Simulation summary

When an O atom (bonded to 1 In, 1 Ga and 1 Zn; 3.59 Å from the defect) at an O vacancy holding one H (charge -1; as H on metal; the missing O was bonded to 1 In, 1 Ga and 2 Zn; nearest metals Ga at 1.9 Å, Zn at 2.4 Å, Zn at 2.5 Å, In at 2.9 Å and Ga at 3.4 Å) in amorphous InGaZnO4 (cooled at 270 K/ps) is calculated with r2SCAN (remark: not checked against measurements; a learned potential made the glass; it may ionize in a larger cell; metals trap two of the electrons, and in HSE06 such forms are almost never as stable as charge +1; without the cell's charged background, about 0.2 eV higher per unit of positive charge; with the core hole its sign may differ), the initial-state O 1s core-level binding energy shift relative to the O average in the defect-free film is -0.14 eV and the O 1s binding energy shift in the initial-state approximation, relative to the same atom without the defect is 0.02 eV.